Formula	Symmetry	Case	Method	Remark	Result
monoclinic Cd2Mg2Te3Se	C2	-	r2SCAN+rVV10	-	shear modulus 14 GPa; tensile modulus 38 GPa
orthorhombic Mg2TeO5	Cmcm	-	r2SCAN meta-GGA	-	calculated density 4.37 g/cc; energy above the lowest-energy combination of other phases 44 meV per atom; cohesive energy Ec 4.57 eV atom⁻¹
RuTaO4	I41md	(110) surface	r2SCAN meta-GGA	-	specific surface energy 1.5 J m-2
AgHgF3	R3c	-	HSE06 hybrid DFT	-	theoretical band gap 1.6 eV
hexagonal Ga3Ti2Zr3	P6_3/mcm	-	r2SCAN meta-GGA	-	calculated density 6.43 g/cc; energy above the lowest-energy combination of other phases -8 meV per atom; cohesive energy Ec 4.96 eV atom⁻¹; Fermi-level density of states 0.62 per eV per atom
cubic nickel nitride	Pm-3m	-	r2SCAN meta-GGA	-	shear modulus 59 GPa; tensile modulus 160 GPa
orthorhombic CaLiP(102) surface	Pnma	-	r2SCAN meta-GGA	-	specific surface energy 0.9 J m-2
Mn8Ge	I4/mmm	-	r2SCAN meta-GGA	-	formation enthalpy 0.0 eV atom⁻¹
MnCo3Si4	R3	(21-31) surface	r2SCAN meta-GGA	-	specific surface energy 2.2 J m-2
orthorhombic AlSI(010) surface	Pca2_1	-	r2SCAN meta-GGA	-	specific surface energy 0.0 J m-2
BaZrTe3	Pnma	-	r2SCAN+rVV10	-	net spin moment 0.0 μB per atom
tetragonal Pd3Ge	I4/mcm	-	r2SCAN meta-GGA	-	calculated density 10.93 g/cc; energy above the lowest-energy combination of other phases 21 meV per atom; cohesive energy Ec 4.46 eV atom⁻¹; Fermi-level density of states 0.15 per eV per atom
cubic In3Ca	Pm-3m	-	r2SCAN meta-GGA	-	B0 42 GPa
monoclinic Cr3Ta2B4	P2_1/c	-	r2SCAN meta-GGA	-	net spin moment 0.0 μB per atom
tetragonal NiGd2O4	I4/mmm	-	r2SCAN+U	-	net spin moment 0.0 μB per atom
Hf2CoAl8	P4/mmm	temperature: 1600	PET-MAD	-	difference between the highest and lowest coefficients of linear thermal expansion along the lattice axes over 300–1600 K, from molecular dynamics with a universal machine-learning interatomic potential 3.0 ppm/K
cubic AlY(211) surface	Pm-3m	-	r2SCAN meta-GGA	perhaps lowered by a distortion	specific surface energy 1.1 J m-2
geikielite (magnesium metatitanate)	-	-	r2SCAN meta-GGA	-	shear modulus 95 GPa; tensile modulus 242 GPa
tetragonal BaLi2P2	I4/mmm	-	HSE06 hybrid DFT	-	theoretical Eg (direct) 0.89 eV
orthorhombic Al9Mg2Sr3	Immm	-	HSEsol	-	formation enthalpy -0.2 eV atom⁻¹
orthorhombic Hg2MgSe3	Imm2	-	HSE06 hybrid DFT	-	theoretical band gap 1.0 eV
orthorhombic CuPd2Ti2(100) surface	Cmcm	-	r2SCAN meta-GGA	-	specific surface energy 1.7 J m-2
orthorhombic Mg2GeSiN4	Pmn2_1	-	r2SCAN+rVV10	-	B0 176 GPa
312 MAX phase Ti3GeC2	-	temperature: 1600	PET-MAD, by classical dynamics at 300 K	-	αL(300 K) from MD with a universal MLIP 8.3 ppm/K